Calculated properties

- α-cristobalite SiO2(101) with 4.9 single silanols per nm², etch step (*NH)SiF2(CH3) + HF(g) + NH3(g) → *NH2 + NH3(g) + SiF3(CH3)(g) (HF breaking the last Si-N back bond, with NH3 as the proton's relay), 1.63 nm² cell: HSE06-D3(BJ)//r2SCAN+rVV10 with a CCSD(T) cluster correction (remark: not checked against measurements; a better way to the gas may need less) energy to remove the two co-adsorbed product molecules to the gas phase 0.77 eV
- hydroxylated β-Ga2O3(010) with surface densities of 5.8 nm⁻² terminal OH and 5.8 nm⁻² bridging OH, etch step *Ga + *OH + HF(g) + HF(g) → *Ga-F + HF(g) + H2O(g) (HF turning OH into H2O, with a second HF as the proton's relay), supercell cross-section 1.37 nm²: r2SCAN+rVV10 (remark: not checked against measurements; a better way to the gas may need less) energy to remove the two co-adsorbed product molecules to the gas phase 2.18 eV
- OH-covered amorphous InGaZnO4 (6.9 nm⁻²), etch step *Zn + *OH + HF(g) + NH3(g) → *Zn-F + H2O(g) + NH3(g) (HF turning OH into H2O, with NH3 as the proton's relay, with its F going to Zn), 1.16 nm^2 surface supercell: RPBE//r2SCAN+rVV10 (remark: not checked against measurements; a better way to the gas may need less; one patch of a glass that a learned potential made; the product is barely a minimum; the surface is metastable, as it has a lower form) co-desorption energy of the two gaseous products 1.15 eV